Computed values

* h-BN in P63/mmc, Al on B's site next to B on N's site, at the measured lattice, charge +3, spin 1/2, about Cs symmetry, nucleus: B with 2 N at 1.40 to 1.43 Å, 3.01 Å from the atom with the most spin, mean of 2 alike: HSE06 (remark: in a test radical the isotropic part was over 25% off the all-electron value) ¹¹B Fermi contact term A_iso -4.48 MHz, dipolar hyperfine coupling T of ¹¹B (A∥ = a_iso + 2T) 2.31 MHz